Simulation summary

Calculations on CdPd (space group P4/mmm) with r2SCAN yield an imaginary part of the dielectric constant due to interband transitions at 0.5 eV of 17, an imaginary part of the dielectric constant due to interband transitions at 0.75 eV of 17, an imaginary part of the dielectric constant due to interband transitions at 1 eV of 14, an imaginary part of the dielectric constant due to interband transitions at 1.25 eV of 12, an imaginary part of the dielectric constant due to interband transitions at 1.5 eV of 9.7 and an imaginary part of the dielectric constant due to interband transitions at 2 eV of 9.7.

With r2SCAN, we obtain for La2Au4Ga3Bi (space group P-4m2) an imaginary part of the dielectric constant due to interband transitions at 0.5 eV of 85, an imaginary part of the dielectric constant due to interband transitions at 0.75 eV of 38, an imaginary part of the dielectric constant due to interband transitions at 1 eV of 25, an imaginary part of the dielectric constant due to interband transitions at 1.25 eV of 26, an imaginary part of the dielectric constant due to interband transitions at 1.5 eV of 23 and an imaginary part of the dielectric constant due to interband transitions at 2 eV of 18.

Calculations on Mg2In8Al (space group P4/mmm) with r2SCAN yield an imaginary part of the dielectric constant due to interband transitions at 3 eV of 5.3 and an imaginary part of the dielectric constant due to interband transitions at 5 eV of 1.1.

Calculations on Sn4AsTeSe2 (space group P2/m) with r²SCAN+rVV10 yield an imaginary part of the dielectric constant due to interband transitions at 3 eV of 18 and an imaginary part of the dielectric constant due to interband transitions at 5 eV of 3.3.

With r2SCAN, we obtain for SnRhNiLaAs (space group P4/nmm) an imaginary part of the dielectric constant due to interband transitions at 0.5 eV of 48, an imaginary part of the dielectric constant due to interband transitions at 0.75 eV of 26, an imaginary part of the dielectric constant due to interband transitions at 1 eV of 18, an imaginary part of the dielectric constant due to interband transitions at 1.25 eV of 15, an imaginary part of the dielectric constant due to interband transitions at 1.5 eV of 14 and an imaginary part of the dielectric constant due to interband transitions at 2 eV of 12.

With r2SCAN, we obtain for Zn2Pt4Pd3 (space group C2/m) an imaginary part of the dielectric constant due to interband transitions at 3 eV of 11 and an imaginary part of the dielectric constant due to interband transitions at 5 eV of 5.6.

Calculations on ZrPd7As2 (space group I4/mmm) with r2SCAN yield an imaginary part of the dielectric constant due to interband transitions at 3 eV of 12 and an imaginary part of the dielectric constant due to interband transitions at 5 eV of 8.4.

Calculations on PbCdLi2 (space group F-43m) with r2SCAN yield an imaginary part of the dielectric constant due to interband transitions at 3 eV of 25 and an imaginary part of the dielectric constant due to interband transitions at 5 eV of 3.2.

With r2SCAN, we obtain for BiY6As2S3 (space group C2/m) an imaginary part of the dielectric constant due to interband transitions at 0.5 eV of 47, an imaginary part of the dielectric constant due to interband transitions at 0.75 eV of 11, an imaginary part of the dielectric constant due to interband transitions at 1 eV of 5.5, an imaginary part of the dielectric constant due to interband transitions at 1.25 eV of 3.3, an imaginary part of the dielectric constant due to interband transitions at 1.5 eV of 2.6 and an imaginary part of the dielectric constant due to interband transitions at 2 eV of 3.9.

With r2SCAN, we obtain for half-Heusler NiMgSb (space group F-43m) an imaginary part of the dielectric constant due to interband transitions at 3 eV of 10 and an imaginary part of the dielectric constant due to interband transitions at 5 eV of 8.7.

Calculations on G-phase Ni16Nb6Ge7 with r2SCAN yield an imaginary part of the dielectric constant due to interband transitions at 0.5 eV of 108, an imaginary part of the dielectric constant due to interband transitions at 0.75 eV of 57, an imaginary part of the dielectric constant due to interband transitions at 1 eV of 29, an imaginary part of the dielectric constant due to interband transitions at 1.25 eV of 27, an imaginary part of the dielectric constant due to interband transitions at 1.5 eV of 31 and an imaginary part of the dielectric constant due to interband transitions at 2 eV of 24.

Calculations on Zn2MgCa2 (space group C2/c) with r2SCAN yield an imaginary part of the dielectric constant due to interband transitions at 3 eV of 2.7 and an imaginary part of the dielectric constant due to interband transitions at 5 eV of 3.8.

With r²SCAN+rVV10, we obtain for Pb4HgSe5 (space group I4/mmm) an imaginary part of the dielectric constant due to interband transitions at 0.5 eV of 0.30, an imaginary part of the dielectric constant due to interband transitions at 0.75 eV of 0.12, an imaginary part of the dielectric constant due to interband transitions at 1 eV of 1.0, an imaginary part of the dielectric constant due to interband transitions at 1.25 eV of 3.4, an imaginary part of the dielectric constant due to interband transitions at 1.5 eV of 7.3 and an imaginary part of the dielectric constant due to interband transitions at 2 eV of 20.

Calculations on NiPtAl (space group I4mm) with r2SCAN yield an imaginary part of the dielectric constant due to interband transitions at 3 eV of 9.8 and an imaginary part of the dielectric constant due to interband transitions at 5 eV of 6.6.

Calculations on Al2Rh (space group Fd-3m) with r2SCAN yield an imaginary part of the dielectric constant due to interband transitions at 0.5 eV of 37, an imaginary part of the dielectric constant due to interband transitions at 0.75 eV of 26, an imaginary part of the dielectric constant due to interband transitions at 1 eV of 10, an imaginary part of the dielectric constant due to interband transitions at 1.25 eV of 13, an imaginary part of the dielectric constant due to interband transitions at 1.5 eV of 23 and an imaginary part of the dielectric constant due to interband transitions at 2 eV of 25.

Calculations on Ta4GeC2P (space group P-6m2) with r2SCAN yield an imaginary part of the dielectric constant due to interband transitions at 0.5 eV of 51, an imaginary part of the dielectric constant due to interband transitions at 0.75 eV of 30, an imaginary part of the dielectric constant due to interband transitions at 1 eV of 35, an imaginary part of the dielectric constant due to interband transitions at 1.25 eV of 38, an imaginary part of the dielectric constant due to interband transitions at 1.5 eV of 30 and an imaginary part of the dielectric constant due to interband transitions at 2 eV of 24.

Calculations on Sc4Sb2AsTe (space group P2/m) with r2SCAN yield an imaginary part of the dielectric constant due to interband transitions at 3 eV of 13 and an imaginary part of the dielectric constant due to interband transitions at 5 eV of 7.5.

Calculations on Al7Cu5Zr (space group Imm2) with r2SCAN yield an imaginary part of the dielectric constant due to interband transitions at 3 eV of 22 and an imaginary part of the dielectric constant due to interband transitions at 5 eV of 7.7.

With r2SCAN, we obtain for Ca4IrGa12 (space group Im-3m) an imaginary part of the dielectric constant due to interband transitions at 3 eV of 13 and an imaginary part of the dielectric constant due to interband transitions at 5 eV of 6.6.

With r2SCAN, we obtain for Ga4Zn2Ag5 (space group C2/m) an imaginary part of the dielectric constant due to interband transitions at 3 eV of 9.9 and an imaginary part of the dielectric constant due to interband transitions at 5 eV of 3.5.

Calculations on Al4Hf3C6 (space group R-3m) with r2SCAN yield an imaginary part of the dielectric constant due to interband transitions at 3 eV of 6.4 and an imaginary part of the dielectric constant due to interband transitions at 5 eV of 6.2.

With r2SCAN, we obtain for Rh8GeSb2 (space group Immm) an imaginary part of the dielectric constant due to interband transitions at 3 eV of 16 and an imaginary part of the dielectric constant due to interband transitions at 5 eV of 7.0.

With r2SCAN, we obtain for Re2TbSiC (space group Cmcm) an imaginary part of the dielectric constant due to interband transitions at 3 eV of 13 and an imaginary part of the dielectric constant due to interband transitions at 5 eV of 8.3.

Calculations on In3Pd2Sr4 (space group C2/m) with r2SCAN yield an imaginary part of the dielectric constant due to interband transitions at 3 eV of 5.6 and an imaginary part of the dielectric constant due to interband transitions at 5 eV of 3.4.